First-principles data

KZnP (P6_3/mmc) was studied in r2SCAN, where its CBM effective mass equals 0.38 m_e.
AgZn8Ga5 (I-4) was studied in r2SCAN, where its ⟨q_Bader⟩(Ag) equals -0.16 e, its ⟨q_Bader⟩(Zn) equals 0.06 e and its ⟨q_Bader⟩(Ga) equals -0.06 e.